{"formula": "L21 MnCo2Sn", "case": "+1.5% biaxial strain parallel to (111)", "expt.": "unstrained MnCo2Sn (L2_1, Fm-3m): ordered moment 3.6 μB (for Mn)", "xc": "HSEsol", "density of states within about 0.2 eV of the Fermi energy [states/eV per atom]": 0.578, "spin polarisation in the vicinity of the Fermi level [%]": -51.44, "largest local spin magnetic moment μ_spin [μB]": 3.815}
{"formula": "Hf4AuGeC2", "sg": "P-6m2, no. 187", "case": "-3% biaxial strain parallel to (0001)", "xc": "DFT (PBEsol)", "density of states within about 0.2 eV of the Fermi energy [states/eV per atom]": 0.486, "strain energy Es [meV per atom]": 29.39, "average in-plane stress (tensile positive) [GPa]": -9.989}
{"formula": "Ti2S3Te", "sg": "P3m1, no. 156", "xc": "LDA (VWN)", "density of states within about 0.2 eV of the Fermi energy [states/eV per atom]": 0.362}
{"formula": "HfZrPt2Pd4", "sg": "P4/mmm", "case": "+1.6% biaxial strain in the (110) plane, other dimensions held", "xc": "r2SCAN meta-GGA", "remark": "doubtful: the average over energy may be far from the value at the Fermi level itself, and can even change the other way", "density of states within about 0.2 eV of the Fermi energy [states/eV per atom]": 0.292}
{"formula": "intermetallic Li7Ni2", "sg": "P-31m, no. 162", "xc": "r2SCAN meta-GGA", "density of states within about 0.2 eV of the Fermi energy [states/eV per atom]": 0.588}
{"formula": "Ti3PbO (titanium lead oxide)", "sg": "Pm-3m, no. 221", "xc": "DFT-LDA", "density of states within about 0.2 eV of the Fermi energy [states/eV per atom]": 1.576, "spin polarisation in the vicinity of the Fermi level [%]": -4.97, "largest local spin magnetic moment μ_spin [μB]": 0.332}
{"formula": "NiAuSb4 (nickel gold antimonide)", "sg": "P4/mmm, no. 123", "xc": "DFT (PBEsol)", "density of states within about 0.2 eV of the Fermi energy [states/eV per atom]": 0.387}
{"formula": "CdMn2Rh3", "sg": "P4/mmm", "xc": "r2SCAN meta-GGA", "density of states within about 0.2 eV of the Fermi energy [states/eV per atom]": 0.874, "spin polarisation in the vicinity of the Fermi level [%]": 57.76, "largest local spin magnetic moment μ_spin [μB]": 3.704}
{"formula": "SnInO4 (tin indium oxide)", "sg": "I-4m2, no. 119", "case": "-3.6% equibiaxial strain in (110), other strain components zero", "xc": "r2SCAN meta-GGA", "density of states within about 0.2 eV of the Fermi energy [states/eV per atom]": 0.952, "average in-plane stress (tensile positive) [GPa]": -11.05}
{"formula": "GdPd2Si2 (gadolinium palladium silicide)", "sg": "I4/mmm, no. 139", "case": "-4.5% strain applied along the [001] axis", "xc": "PBEsol+U", "density of states within about 0.2 eV of the Fermi energy [states/eV per atom]": 0.426, "spin polarisation in the vicinity of the Fermi level [%]": -5.43, "largest local spin magnetic moment μ_spin [μB]": 6.906}
{"formula": "Mn2CrGeS6", "sg": "R3, no. 146", "case": "+1.5% strain applied along the [0001] axis", "xc": "SOGGA11", "density of states within about 0.2 eV of the Fermi energy [states/eV per atom]": 0.471, "spin polarisation in the vicinity of the Fermi level [%]": -90.72, "largest local spin magnetic moment μ_spin [μB]": 2.441}
{"formula": "VPd2Au", "sg": "P4/mmm", "xc": "HISS", "density of states within about 0.2 eV of the Fermi energy [states/eV per atom]": 0.583, "mean Fermi speed [10⁵ m/s]": 5.518}
{"formula": "Zn6N (zinc nitride)", "sg": "P-31m, no. 162", "xc": "HSE06 hybrid DFT", "density of states within about 0.2 eV of the Fermi energy [states/eV per atom]": 0.194}
{"formula": "SrPbZrVO6", "sg": "F-43m", "xc": "DFT-LDA", "density of states within about 0.2 eV of the Fermi energy [states/eV per atom]": 0.371, "spin polarisation in the vicinity of the Fermi level [%]": 68.73, "largest local spin magnetic moment μ_spin [μB]": 0.817}
{"formula": "MgGe2 (magnesium germanide)", "sg": "R-3m, no. 166", "xc": "HSE06 hybrid DFT", "density of states within about 0.2 eV of the Fermi energy [states/eV per atom]": 0.226, "mean Fermi speed [10⁵ m/s]": 8.377}
{"formula": "HfTaSnSe6 (hafnium tantalum tin selenide)", "sg": "Cm, no. 8", "xc": "MS2", "density of states within about 0.2 eV of the Fermi energy [states/eV per atom]": 0.239}
{"formula": "intermetallic W6PtCu", "sg": "P4/mmm, no. 123", "xc": "r2SCAN meta-GGA", "density of states within about 0.2 eV of the Fermi energy [states/eV per atom]": 0.555}
{"formula": "La3Au2Si4", "sg": "C2/m", "xc": "DFT (PBEsol)", "density of states within about 0.2 eV of the Fermi energy [states/eV per atom]": 0.485, "G_VRH [GPa]": 58.38, "polycrystalline Young's modulus (Hill) [GPa]": 146.1, "Poisson's ratio (Voigt–Reuss–Hill average)": 0.252, "speed of sound (longitudinal, polycrystalline) [km/s]": 4.777, "S-wave velocity of the polycrystalline material [km/s]": 2.752}
{"formula": "Mo4GeC2As", "sg": "P-6m2, no. 187", "case": "lattice fixed to that of Cr4GeC2As", "xc": "HSE06 hybrid DFT", "density of states within about 0.2 eV of the Fermi energy [states/eV per atom]": 0.437}
{"formula": "CaRhP", "sg": "P42/mmc", "xc": "DFT-LDA", "density of states within about 0.2 eV of the Fermi energy [states/eV per atom]": 0.608}
{"formula": "intermetallic YCu", "sg": "Cmcm, no. 63", "case": "lattice fixed to that of YAu", "xc": "LDA (VWN)", "density of states within about 0.2 eV of the Fermi energy [states/eV per atom]": 0.896, "mean Fermi speed [10⁵ m/s]": 2.877}
{"formula": "PbCdTeSe", "sg": "P4/mmm, no. 123", "xc": "PBEsol+D3(BJ)", "density of states within about 0.2 eV of the Fermi energy [states/eV per atom]": 0.165, "mean Fermi speed [10⁵ m/s]": 6.861}
{"formula": "intermetallic Mg2Y3Sn", "sg": "P-3m1, no. 164", "case": "+1.2% biaxial strain parallel to (0001)", "xc": "HSE06 hybrid DFT", "density of states within about 0.2 eV of the Fermi energy [states/eV per atom]": 0.452}
{"formula": "HfZrSe3Te", "sg": "Pm, no. 6", "xc": "rev-vdW-DF2", "density of states within about 0.2 eV of the Fermi energy [states/eV per atom]": 0.148}